First-principles data

PBE gives NiAs-type molybdenum mononitride (ε_[1-100] = -1.5%, uniaxial) a strain averaged over the two transverse directions of 0.364 %.

PBEsol gives ZrTi3O8 (P-4m2, No. 115) (ε_[110] = +0.75%, uniaxial) a strain averaged over the two transverse directions of -0.311 %.

PBE gives CoNi2GeAl2 (P4mm, No. 99) (ε_[110] = +2.4%, uniaxial) a strain averaged over the two transverse directions of -0.754 %.

r2SCAN predicts that ZrTaNb2N4 (P-6m2) (+1.5% uniaxial strain along [0001]) has a strain averaged over the two transverse directions of -0.281 %.

PBEsol gives Ta2AsP (P-6m2, No. 187) (ε_[11-20] = +2%, uniaxial) a strain averaged over the two transverse directions of -0.533 %.

PBE gives tetragonal strontium acetylide (ε_[001] = +3%, uniaxial) a strain averaged over the two transverse directions of -0.439 %.

PBE gives MnFe2Ni2 (P4/mmm) (-2.25% uniaxial strain along [001]) (remark: doubtful) a strain averaged over the two transverse directions of 1.819 %.

PBE+D3(BJ) predicts that MoReS2Te2 (P3m1, No. 156) (ε_[0001] = +1.6%, uniaxial) has a strain averaged over the two transverse directions of -0.182 %.

PBE predicts that Cs3BiSbBr9 (P3m1) (-1.2% uniaxial strain along [1-100]) has a strain averaged over the two transverse directions of 0.327 %.

PBEsol predicts that ScInAl2N4 (I-4, No. 82) (ε_[001] = +1.2%, uniaxial) has a strain averaged over the two transverse directions of -0.460 %.

PBE+D3(BJ) gives Sn2PtS5Se (P3m1, No. 156) (ε_[0001] = +0.5%, uniaxial) a strain averaged over the two transverse directions of -0.055 %.

PBE predicts that CoCO3 (R-3c) (-1.5% uniaxial strain along [0001]) has a strain averaged over the two transverse directions of 0.325 %.

PBEsol predicts that In3GaTe4 (I422, No. 97) (ε_[001] = -1.6%, uniaxial) has a strain averaged over the two transverse directions of 0.477 %.

PBEsol gives low-temperature 2H-barium manganese trioxide (ε_[0001] = +1%, uniaxial) a strain averaged over the two transverse directions of -0.068 %.

PBEsol predicts that GeSiCSn (P3m1) (+1.2% uniaxial strain along [0001]) has a strain averaged over the two transverse directions of -0.151 %.

PBEsol gives HfSiC2 (P63mc, No. 186) (ε_[11-20] = -1.5%, uniaxial) a strain averaged over the two transverse directions of 0.411 %.

r2SCAN predicts that Ru4Pt2NiAl7 (P4mm, No. 99) (ε_[110] = +1.2%, uniaxial) has a strain averaged over the two transverse directions of -0.289 %.

PBEsol predicts that AlB2-type niobium diboride (P6/mmm, No. 191) (ε_[0001] = +1%, uniaxial) has a strain averaged over the two transverse directions of -0.249 %.

PBE predicts that Fe2Co3Pt3 (P-4m2, No. 115) (ε_[001] = +2.4%, uniaxial) has a strain averaged over the two transverse directions of -0.833 %.

PBE predicts that CrMn3Ge4 (R3, No. 146) (ε_[0001] = -2.4%, uniaxial) has a strain averaged over the two transverse directions of 0.807 %.

r2SCAN predicts that Mg2CdZn2O5 (R3m, No. 160) (ε_[0001] = +3%, uniaxial) has a strain averaged over the two transverse directions of -0.847 %.

LDA predicts that CuNbO3 (R-3c) (-3.6% uniaxial strain along [1-100]) has a strain averaged over the two transverse directions of 1.519 %.

r2SCAN predicts that Sr3HfZr2O9 (P4/mmm, No. 123) (ε_[001] = -1%, uniaxial) has a strain averaged over the two transverse directions of 0.185 %.

PBE predicts that BaPbOS (R3m) (-2% uniaxial strain along [0001]) has a strain averaged over the two transverse directions of 0.561 %.